| formula | space group | method | result |
|---|---|---|---|
| CaMn2F10 | C2 | r²SCAN+U | me*[001] 0.59 m_0; me*[010] 24 m_0 |
| Rb2GaAlSe4 | Fddd | r²SCAN+rVV10 | me* along a 0.41 m_0; me*[010] 0.77 m_0; me*[001] 1.2 m_0 |